Computed values

crystal & space group & method & shear modulus μ [GPa] & Young's modulus (Y) [GPa] \\
\hline
AlGeP & P3m1, No. 156 & r²SCAN & 53 & 130 \\